Simulation summary

r2SCAN+D3(BJ)-ATM predicts that MgLaLuSiO6 in R3 (remark: doubtful) has a hole mass (harmonic mean over directions) of 1.778 m_e. TM predicts that cubic MgAg2In intermetallic in Fm-3m has a density of states within about 0.2 eV of the Fermi level of 0.206 states/eV per atom and a mean Fermi velocity of 13.90 10⁵ m/s.